Crystal & Symmetry & Case & Theory & Remark & Result \\
\hline
amorphous SiO2 with 4.1 OH per nm² & - & reaction [C5H8N2]H* + RuO4 → [C5H8N2]ORuO2(OH)* at a full inhibitor layer of 1,3-dimethylimidazol-2-ylidene (bound by IMe + H* → C5H9N2*; 0.7 per nm²), 1.45 nm² cell, gas at 10 Pa & transition-state theory on rev-vdW-DF2//r2SCAN+rVV10 & not checked against measurements; one patch of a glass that a learned potential made; the slab has a lower form; with estimated vibrations & log₁₀ of the net reaction rate per surface site (s⁻¹) at 150 °C, side reactions ignored -6.7; log₁₀ of the net reaction rate per surface site (s⁻¹) at 250 °C, side reactions ignored -5.4; log₁₀ of the net reaction rate per surface site (s⁻¹) at 350 °C, side reactions ignored -4.5 \\
insertion VCl4(g) + SiH2(g) → V(SiH2Cl)Cl3(g) & - & - & ωB97X-D3(BJ) & - & d(V-Cl) for the reacting bond of reactant 1 2.12 Å; BO_Mayer(V–Cl) of the reacting bond in reactant 1 1.20; q_Hirshfeld(V) in the first reactant 0.34 e \\
diamond cubic silicon & No. 227 & Ni_Si center, charge -2, spin 1, about C3v symmetry, nucleus: Si with 4 Si at 2.36 to 2.37 Å, 3.8 Å from the atom with the most spin, mean of 6 alike & PBEsol on HSE06 geometries & - & net spin within the atom's Voronoi cell 0.040 electrons \\
amorphous InGaZnO4 & - & O atom (of a hydroxyl; neighbours Ga at 1.92 Å (which has 4 O), In at 2.21 Å (6 O), Zn at 2.29 Å (5 O); H at 0.982 Å; 0.98 Å from the defect) at interstitial H (charge +1; as a hydroxyl; nearest metals Zn at 2.2 Å, Ga at 2.3 Å, In at 2.4 Å, In at 2.6 Å and Zn at 2.7 Å), 1 eV broadening, energy scale calibrated to ZnO's measured peak & LAK with a full core hole on r2SCAN geometries & not checked against measurements; a learned potential made the glass & σ_peak (O K-edge absorption, 1st of 2 peaks) 1.39 Mb; O K-edge absorption cross section at the 2nd of 2 peaks 0.93 Mb \\
interstitial H in amorphous In-Ga-O with an In/Ga atomic ratio of 1/5 & - & N = 180 atoms, sample 1 & HISS + transition-state theory with r2SCAN prefactors & a learned potential made the glass; the activation energy is too high, to judge by measurements & log10 diffusion coefficient (cm²/s) of the defect with charge +1 at T = 100 °C -20.6; log10 diffusion coefficient (cm²/s) of the defect with charge +1 at T = 200 °C -16.6; log10 diffusion coefficient (cm²/s) of the defect with charge +1 at T = 300 °C -13.9; log10 diffusion coefficient (cm²/s) of the defect with charge +1 at T = 400 °C -12.1 \\
amorphous Al2O3 with 7.2 OH per nm² & - & dimethylbis(methylcyclopentadienyl)hafnium adsorbed, 2.22 nm² cell & transition-state theory on HSE06-D3(BJ)//r2SCAN+rVV10 & not checked against measurements; includes a surface proton's move; one patch of a glass that a learned potential made; the slab has a lower form & molecular desorption activation energy from the local Arrhenius slope at 250 °C 1.11 eV; base-10 logarithm of the rate constant for desorption of the intact molecule in s⁻¹ at 150 °C 4.8; base-10 logarithm of the rate constant for desorption of the intact molecule in s⁻¹ at 250 °C 7.3; base-10 logarithm of the rate constant for desorption of the intact molecule in s⁻¹ at 350 °C 9.0; base-10 logarithm of the rate constant for desorption of the intact molecule in s⁻¹ at 450 °C 10.2 \\
interstitial Cu in amorphous Ge2As3Se5 & - & EF = E_CBM − Eg/2 & PBEsol on r2SCAN geometries & not checked against measurements; a learned potential made the glass; the guest binds to a flaw of the glass in some cells & ground-state charge state 1 e \\
one Cr atom on free-standing monolayer h-BN with a single B vacancy, at 6% biaxial tension & - & - & r2SCAN+rVV10 & not checked against measurements; leaving the opening costs more & ΔE‡ for passage through the sheet, relative to the landing site 0.47 eV \\